{"formula": "rhombohedral GeTe", "case": "B substituting for Ge", "xc": "HSE06 hybrid DFT", "(+/0) level relative to the valence band maximum [eV]": 0.46, "(+/0) level's depth below the conduction band minimum [eV]": 0.26, "(0/-) level relative to the valence band maximum [eV]": 0.71, "(0/-) level's depth below the conduction band minimum [eV]": 0.01}
{"formula": "C16H14F6N4O6S2Te2", "sg": "P-1, triclinic", "xc": "r²SCAN+rVV10 shifted to the HSE06 gap", "direct absorption coefficient at 589 nm [per μm]": 2.1}
{"formula": "Ba2SrAu", "sg": "Cmcm", "xc": "r2SCAN meta-GGA", "EFG tensor eigenvalue Vzz for Au [×10²¹ V/m²]": -20.2, "asymmetry parameter η of the Au EFG tensor": 0.73, "magnitude of the Au quadrupole coupling constant [MHz]": 268, "frequency of the uppermost Au NQR line [MHz]": 145}
{"formula": "Sr2Mg3Ir2", "sg": "C2/m", "case": "193Ir Mössbauer spectrum", "xc": "r2SCAN meta-GGA", "quadrupole splitting (QS) at the Ir site [mm/s]": 2.82, "EFG tensor eigenvalue Vzz for Ir [×10²¹ V/m²]": 16.0, "asymmetry parameter η of the Ir EFG tensor": 0.94}
{"formula": "BaBiP", "sg": "Cmcm", "xc": "r²SCAN+rVV10", "T_vis of a 10 nm film [%]": 56}
{"formula": "ScRhSi2", "sg": "Pnma", "case": "holes", "xc": "HSE06 + SOC", "Seebeck coefficient at 600 K and a carrier concentration of 1e+18 cm⁻³ [μV K⁻¹]": 4, "Seebeck coefficient at 600 K and a carrier concentration of 1e+19 cm⁻³ [μV K⁻¹]": 4, "Seebeck coefficient at 600 K and a carrier concentration of 1e+20 cm⁻³ [μV K⁻¹]": 4, "Seebeck coefficient at 600 K and a carrier concentration of 1e+21 cm⁻³ [μV K⁻¹]": 6}
{"formula": "Sb8Te9", "sg": "R-3m, rhombohedral", "xc": "r²SCAN + SOC", "remark": "The undoped crystal's own electrons and holes change the coefficient by 10 μV/K or more up to 10¹⁹ per cm³ at 300 K, up to 10²⁰ at 600 K and up to 10²⁰ at 900 K, and the second set's often at heavier doping and lower temperature too. Those values, of which some even have their sign reversed, hang on the overlap, and on giving electrons and holes the same relaxation time. r2SCAN can close a real gap. HSE06 gives these bands no gap", "undoped Seebeck coefficient at 900 K [μV K⁻¹]": -8}
{"formula": "BaTe2 (100)/PbSe (111) heterojunction", "xc": "r²SCAN+rVV10 with HSE06 band edges", "remark": "this method missed its lab check", "valence band lineup (BaTe2 measured from PbSe) [eV]": -0.02, "conduction band lineup (BaTe2 measured from PbSe) [eV]": 0.89}
{"formula": "yttrium platinum germanide (YPtGe2)", "sg": "Immm, orthorhombic", "case": "electrons", "xc": "HSE06 + SOC", "Seebeck coefficient at 300 K and a carrier concentration of 1e+18 cm⁻³ [μV K⁻¹]": 3, "Seebeck coefficient at 300 K and a carrier concentration of 1e+19 cm⁻³ [μV K⁻¹]": 3, "Seebeck coefficient at 300 K and a carrier concentration of 1e+20 cm⁻³ [μV K⁻¹]": 3, "Seebeck coefficient at 300 K and a carrier concentration of 1e+21 cm⁻³ [μV K⁻¹]": 3}
{"formula": "amorphous Ge12Sb12Se76", "xc": "a learned potential", "average coordination number": 2.376}
{"formula": "rhombohedral GeTe (11-20)/InF3 (10-14) heterojunction", "xc": "r²SCAN+rVV10 with HSE06 band edges", "valence band lineup (GeTe measured from InF3) [eV]": 5.82, "conduction band lineup (GeTe measured from InF3) [eV]": -0.02}
{"formula": "Sr2B2O5", "sg": "P2_1/c, monoclinic", "case": "holes", "xc": "HSE06 + SOC", "(PF/τ)_max (900 K) [×10¹⁰ W/(m K² s)]": 9.9}